Calculated properties

the aqueous cleavage of the Si-O bond of Si(CH3)3-OSi(OH)3 (a cluster model of a silylated oxide or low-k film) by water (helped by H2SO4), 3 further explicit waters, etchant at 1 mol/L, its parts already together, direct path with no adduct | r²SCAN-D4/SMD//B3LYP-D4 (remark: this method missed its lab check) | Gibbs free energy of association of the separated reactants into the reactant complex at 25 °C 8.8 kJ/mol | Gibbs energy of the transition state relative to the separated reactants (Si-O forms, Si-O breaks and H transfer, 25 °C) 90.2 kJ/mol | free energy of the product complex with respect to the isolated reactants at 25 °C 25.8 kJ/mol
aqueous cleavage of the Si-O bond of SiH(OSiH3)2-OSiH3 (a cluster model of hydrogen silsesquioxane) by acid hydrolysis with H3O⁺, 3 extra explicit H2O, [etchant] = 1 M, associative pathway | LC-ωPBE-D3(BJ)/SMD//B3LYP-D4 (remark: this method missed its lab check; probably too high, as the hydronium must stay beside the bond) | Gibbs free energy of association of the separated reactants into the reactant complex at 25 °C 49.3 kJ/mol | ΔG$_{TS1}$ referenced to the separate reactants (Si–O bond making and H transfer, T = 25 °C) 89.2 kJ/mol | ΔG for forming the first intermediate, an adduct, from the separate reactants at 25 °C 76.7 kJ/mol | Gibbs free energy of the second intermediate (adduct) relative to the separated reactants at 25 °C 78.4 kJ/mol | ΔG(separated reactants → TS2) for Si–O bond cleavage with transfer of hydrogen at 25 °C 86.4 kJ/mol | free energy of the product complex with respect to the isolated reactants at 25 °C 57.3 kJ/mol
aqueous Si–O cleavage reaction between NH$_{2}$OH (reacting at its O site) and SiF$_{3}$-OSi(OH)$_{3}$ (a molecular model of SiO$_{2}$), 3 extra explicit H2O, [etchant] = 1 M, associative pathway | ωB97M-V/SMD//B3LYP-D4 (remark: this method missed its lab check) | Gibbs free energy of association of the separated reactants into the reactant complex at 25 °C 11.8 kJ/mol | ΔG$_{TS1}$ referenced to the separate reactants (Si–O bond making and H transfer, T = 25 °C) 18.3 kJ/mol | ΔG for forming the first intermediate, an adduct, from the separate reactants at 25 °C -23.0 kJ/mol | ΔG$_{TS2}$ relative to the free reactants (Si-O bond forming, T = 25 °C) -0.3 kJ/mol | Gibbs free energy of the second intermediate (adduct) relative to the separated reactants at 25 °C -18.5 kJ/mol | ΔG of TS3 vs. separated reactants (Si-O bond breaking, 2 H transfers, 25 °C) 19.4 kJ/mol
aqueous Sc-O scission with H$_{3}$PO$_{4}$ as the etching species (Sc(OH)F(H$_{2}$O)-OSc(OH)$_{2}$(H$_{2}$O) cluster for Sc$_{2}$O$_{3}$), plus 3 explicit H2O, etchant conc. 1 M, route beginning with attachment of the incoming group to the metal | r²SCAN-D4/SMD//B3LYP-D4 (remark: this method missed its lab check; includes the metal's uptake of water; the metal may hold too few waters; forms with a further bridge, which can be much lower, were left out) | Gibbs free energy of association of the separated reactants into the reactant complex at 25 °C -100.3 kJ/mol | free energy of the Sc–O bond-forming transition state TS1 relative to the isolated reactants at 25 °C -94.4 kJ/mol | Gibbs free energy at 25 °C of intermediate Int1 (after the metal binds a new ligand other than water, before bond cleavage) referenced to the infinitely separated reactants -136.7 kJ/mol | second-intermediate free energy referenced to the free reactants (bond not yet broken, entering group other than water bonded to the metal, 25 °C) -112.5 kJ/mol | free energy of the product complex with respect to the isolated reactants at 25 °C -112.2 kJ/mol
OH⁻ attack on a Ga(OH)$_{2}$(H$_{2}$O)-AsH$_{2}$ cluster representing GaAs with Ga–As bond rupture in aqueous medium, 1 M etchant, +6 explicit H2O, hydrolytic cleavage | LC-ωPBE-D3(BJ)/SMD//B3LYP-D4 (remark: this method missed its lab check; includes the metal's uptake of water; the metal may hold too few waters) | Gibbs free energy of association of the separated reactants into the reactant complex at 25 °C -53.4 kJ/mol | Gibbs energy of the intermediate relative to the separated reactants (with the bond broken and no new group other than water on the metal, 25 °C) 19.3 kJ/mol | relative free energy of the second transition structure (H transfer) at 25 °C, with the sum of the isolated reactants set to zero 18.7 kJ/mol | free energy of the product complex with respect to the isolated reactants at 25 °C -50.9 kJ/mol
the aqueous cleavage of the Si-Si bond of Si(SiH3)F2-SiH3 (a cluster model of silicon) by H3PO4, 3 further explicit waters, etchant at 1 mol/L, associative path | LC-ωPBE-D3(BJ)/SMD//B3LYP-D4 (remark: this method missed its lab check) | Gibbs free energy of association of the separated reactants into the reactant complex at 25 °C 21.1 kJ/mol | Gibbs energy of the addition intermediate at 25 °C measured from the isolated reactants 29.6 kJ/mol | ΔG(25 °C) for separated reactants → TS2 (2 H transfers accompanying Si–Si cleavage) 103.0 kJ/mol | free energy of the product complex with respect to the isolated reactants at 25 °C -83.8 kJ/mol
aqueous cleavage of the Si-F bond of Si(OSiH3)(OH)2-F (a cluster model of fluorinated SiO2) by acid hydrolysis with H3O⁺, 3 extra explicit H2O, [etchant] = 1 M, associative pathway | PBE0-D3(BJ)/SMD//B3LYP-D4 (remark: this method missed its lab check; probably too high, as the hydronium must stay beside the bond) | Gibbs free energy of association of the separated reactants into the reactant complex at 25 °C 27.1 kJ/mol | free energy of the Si–O bond-forming transition state TS1 relative to the isolated reactants at 25 °C 68.4 kJ/mol | ΔG for forming the first intermediate, an adduct, from the separate reactants at 25 °C 61.5 kJ/mol | relative free energy of the second transition structure (H transfer) at 25 °C, with the sum of the isolated reactants set to zero 82.3 kJ/mol | Gibbs free energy of the second intermediate (adduct) relative to the separated reactants at 25 °C 78.3 kJ/mol | Gibbs free energy of TS3 (Si-F bond cleavage and H transfer) relative to the separated reactants at 25 °C 100.9 kJ/mol
aqueous cleavage of the Si-Si bond of SiF-Si under the dimer of a nine-atom cage cut from Si(100) and capped with H (a cluster model of silicon) by water, direct reaction in pure water with 3 more waters included explicitly, no intermediate adduct | LC-ωPBE-D3(BJ)/SMD//B3LYP-D4 (remark: this method missed its lab check) | Gibbs free energy of association of the separated reactants into the reactant complex at 25 °C 24.1 kJ/mol | Gibbs free energy of the intermediate (bond cleaved, new group on the central atom) relative to the separated reactants at 25 °C 86.8 kJ/mol | Gibbs free energy change from the isolated reactants to the second transition state (involving 2 H transfers) at 25 °C 82.5 kJ/mol | free energy of the product complex with respect to the isolated reactants at 25 °C -63.3 kJ/mol
aqueous-phase Si–N bond breaking by H$_{3}$PO$_{4}$ in silicon nitride modeled by the Si(NH$_{2}$)F$_{2}$-N(SiH$_{3}$)$_{2}$ cluster, 3 extra explicit H2O, [etchant] = 1 M, associative pathway | ωB97M-V/C-PCM//B3LYP-D4 (remark: this method missed its lab check) | Gibbs free energy of association of the separated reactants into the reactant complex at 25 °C 36.9 kJ/mol | ΔG$_{TS1}$ referenced to the separate reactants (Si–O bond making and H transfer, T = 25 °C) 40.4 kJ/mol | ΔG for forming the first intermediate, an adduct, from the separate reactants at 25 °C 32.2 kJ/mol | Gibbs free energy of the second intermediate (adduct) relative to the separated reactants at 25 °C -16.1 kJ/mol | ΔG‡ for Si-O bond formation via TS3 measured from the separated reactants at 25 °C -10.5 kJ/mol | G(INT3, adduct) − G(separated reactants) at 25 °C -20.9 kJ/mol
breaking of the Si-Si bond in SiH$_{2}$-SiH$_{2}$ by HF$_{2}$⁻ in water (amorphous silicon modeled as the ring SiH$_{2}$(SiH$_{2}$)$_{3}$), 3 extra explicit H2O, [etchant] = 1 M, associative pathway | PBE0-D3(BJ)/SMD//B3LYP-D4 (remark: this method missed its lab check) | Gibbs free energy of association of the separated reactants into the reactant complex at 25 °C 28.9 kJ/mol | free energy of the Si–F bond-forming transition state TS1 relative to the isolated reactants at 25 °C 58.6 kJ/mol | ΔG for forming the first intermediate, an adduct, from the separate reactants at 25 °C 49.7 kJ/mol | Gibbs free energy of TS2 (Si–Si bond cleavage) relative to the separated reactants at 25 °C 61.1 kJ/mol | ΔG of the second intermediate vs. separated reactants (bond broken, new group bound to the center, 25 °C) 46.3 kJ/mol | free energy of the product complex with respect to the isolated reactants at 25 °C -86.2 kJ/mol
aqueous-phase silicon–nitrogen bond hydrolysis assisted by HF in silicon nitride modeled as the Si(NH$_{2}$)$_{3}$-N(SiH$_{3}$)$_{2}$ cluster, 3 extra explicit H2O, [etchant] = 1 M, associative pathway | r²SCAN-D4/SMD//B3LYP-D4 (remark: this method missed its lab check) | Gibbs free energy of association of the separated reactants into the reactant complex at 25 °C -6.2 kJ/mol | free energy of the Si–O bond-forming transition state TS1 relative to the isolated reactants at 25 °C 26.8 kJ/mol | ΔG for forming the first intermediate, an adduct, from the separate reactants at 25 °C -6.8 kJ/mol | Gibbs free energy change from the isolated reactants to the second transition state (involving 2 H transfers) at 25 °C -0.1 kJ/mol | Gibbs free energy of the second intermediate (adduct) relative to the separated reactants at 25 °C -5.6 kJ/mol | TS3 Gibbs energy vs. free reactants (2 H transfers, 25 °C) -0.9 kJ/mol
wet-etch step in which liquid water breaks the Si-H bond of the silicon model cluster Si(SiH$_{3}$)$_{3}$-H, model with 3 extra explicit waters, reacting associatively in pure water | r²SCAN-D4/SMD//B3LYP-D4 (remark: this method missed its lab check) | Gibbs free energy of association of the separated reactants into the reactant complex at 25 °C 22.1 kJ/mol | Gibbs energy of the addition intermediate at 25 °C measured from the isolated reactants 112.0 kJ/mol | G$_{rel}$ of TS2 (Si-H scission, 2 H transfers, T = 25 °C, isolated reactants as zero) 123.5 kJ/mol | free energy of the product complex with respect to the isolated reactants at 25 °C -23.1 kJ/mol